Calculated properties

Crystal, Space group, Functional, Lowest optical phonon at the zone centre (negative if imaginary) [cm⁻¹]
In₅Ga₂AsSb₆, R3m, PET-OMAD-S (machine-learned potential), 21.78